Simulation summary

trigonal Sn₂HgCaP₂ (No. 164), metal: Ca
functional: r2SCAN+rVV10
reduction potential vs. Ca: 1.09 V
gravimetric calcium storage capacity in the initial reduction step: 99 mAh/g
upper limit of the electrochemical stability window vs. Ca: 1.40 V
specific capacity for calcium removal in the first oxidation step: 99 mAh/g